First-principles data

compound & space group & measured & method & result \\
\hline
CuN12Na11O12Si12 & P1, #1 & - & r2SCAN+rVV10 & crystal binding energy relative to isolated atoms 5.35 eV/atom \\
LiMo16O56TcZn6 & P1, #1 & - & r2SCAN meta-GGA & crystal binding energy relative to isolated atoms 5.29 eV/atom \\
GeSc4Si2Te & Cmcm, #63 & - & r2SCAN+rVV10 & crystal binding energy relative to isolated atoms 5.14 eV/atom; total DOS at the Fermi energy 0.478 per eV per atom \\
hcp La & P63/mmc & La (hexagonal, P63/mmc): cohesive energy = 4.47 eV per atom & r2SCAN+rVV10 & crystal binding energy relative to isolated atoms 4.21 eV/atom \\